[HSE06] Ag3 Mg1, (0001) slab, about 7 Å thick: work function = 4.24 eV
[r2SCAN] La2 Pt1 Se1(11-20) (P63/mmc), 6.2 Å film: mean distance to the nearest neighbour = 2.892 Å, distance between the film's outermost nuclei = 4.124 Å, shortest distance between two atoms = 2.797 Å
[PBEsol] Hf4GaC2Se (P-6m2), neutral C vacancy, 32-atom cell: density of states within about 0.4 eV of the Fermi level = 0.327 states/eV per atom
[LDA] In4 Ni1 Pt2 (R-3m) (remark: doubtful: it includes the strain energy of another functional's geometry): formation energy = -0.24 eV/atom
[r2SCAN] La3 S8 Y5 (R-3m), neutral V(S) center (next to 2 La and 4 Y), 32-atom cell: density of states within about 0.4 eV of the Fermi level = 0.475 states/eV per atom
[r2SCAN] Al1 As2 B1(100) (P-4m2), 12.8 Å film: surface energy = 0.84 J/m2
[HSE06] Ti3FeRh2 (P4/mmm), (110) surface, 8.2 Å film (remark: doubtful: it includes the strain energy of another functional's geometry): surface energy = 2.39 J/m2
[PBEsol] Mn1 S4 Sc2 (I41/amd), In(Sc) center, 1 in 8 (remark: not the ground state): net spin moment of the cell = 20 μB, largest spin moment on one atom = 4.097 μB
[PBEsol] Ge4 Ir1 Pt1(110) (I41/amd), 6.3 Å film: work function = 4.68 eV
[r²SCAN+D3(BJ)] Ga1 In7 S4 Se4 (P3m1), I(S) center (site 2 of 4), 1 in 12: substitution energy = 1.63 eV
[r2SCAN] Al3 Ru6 Ta1 Ti2 (P-3m1), neutral V(Ru) center (next to 4 Al, 3 Ta and 1 Ti), 36-atom cell, from the pure elements: formation energy = 2.65 eV
[MACE-MPA-0 (machine-learned potential)] Au1 Cu1 Ni2 Sn4 (P-3m1): formation energy = -0.19 eV/atom